First-principles data

Within PBEsol, lead incorporated on the bismuth sublattice (Pb_Bi) in MgBi2O6 in P4_2/mnm (doped with 25% lead) (remark: doubtful: the moment doesn't fit the electron count, so bands are partly filled on this k-mesh) is found to have a net magnetic moment of the simulation cell (spin only) of 0.526 Bohr magnetons and a highest spin moment of any atom of 0.060 Bohr magnetons.

Within r2SCAN, zirconium incorporated on the copper sublattice (Zr_Cu) in Cu2CdSiS4 in Pmn2_1 (doped with 12.5% zirconium) is found to have a net magnetic moment of the simulation cell (spin only) of 1 Bohr magnetons and a highest spin moment of any atom of 0.475 Bohr magnetons.